* La2TiInO6 (space group P4/mmm): PBE (remark: doubtful) average DOS within approximately ±0.2 eV of the Fermi level 0.302 states/eV per atom
* LaYO3 (space group P3m1), +2.25% biaxial strain in the (10-10) plane, other dimensions held: HSE06@PBE calculated smallest direct gap 6.016 eV
* epsilon-InSe (space group P-6m2), -2.4% biaxial strain in the (0001) plane: PET-OMAD-S+D3(BJ) (machine-learned potential) E(ε) − E(0) 8.525 meV per atom, average in-plane stress (tensile positive) -2.172 GPa
* tetragonal Na$_{4}$MnN$_{2}$S (space group #123): r2SCAN V/N 15.1 Å³/atom
* CdZnSeTe (space group P3m1), +3% biaxial strain in the (10-10) plane: PBE E(ε) − E(0) 12.06 meV per atom, average in-plane stress (tensile positive) 2.200 GPa
* trigonal B$_{3}$PAsSb (space group #156): PET-OMAD-S (machine-learned potential) bulk elastic modulus 131 GPa
* ilmenite-type MnNiO$_{3}$ (space group #148), uniaxial strain ∥ [1-100]: +1.5%: PBE (remark: not the ground state; doubtful: the gap is so narrow that the bands may be inverted) average electron effective mass 2.32 m_0
* monoclinic CoNi$_{7}$SiGe$_{7}$ (space group #8), (100) plane strained biaxially by +1.5%: r2SCAN+rVV10 (remark: doubtful: the average over energy may be far from the value at the Fermi level itself, and can even change the other way) average DOS within approximately ±0.4 eV of the Fermi level 0.313 states/eV per atom